r2SCAN meta-GGA run on Na2CdGeSe3Te in Cm finished: average distance from the Na site to its 4 nearest neighbors = 2.985 Å